Simulation summary

transition-state theory on ωB97M-V//r2SCAN+rVV10 gives the reaction Hf(NEtMe)4 → Hf(NEtMe)3* + NEtMe* (with further changes of bonds, opening one of the surface's Si-O bonds; Hf(NEtMe)4 = tetrakis(ethylmethylamido)hafnium) on dried amorphous SiO2 with 1.4 × 10¹⁴ free OH/cm² and strained, exposed surface Si (cell footprint 1.45 nm², gas pressure set to 10 Pa) (remark: r2SCAN+rVV10 missed its lab check on sticking probabilities; a higher saddle may lie on the way; an upper limit; no saddle was found; one patch of a glass that a learned potential made; other bonds change too; the slab has a lower form) a log10 of the net rate per site in s⁻¹ at 150 °C, ignoring competing reactions of 4.1, a log10 of the net rate per site in s⁻¹ at 250 °C, ignoring competing reactions of 4.1, a log10 of the net rate per site in s⁻¹ at 350 °C, ignoring competing reactions of 4.0 and a log10 of the net rate per site in s⁻¹ at 450 °C, ignoring competing reactions of 4.0.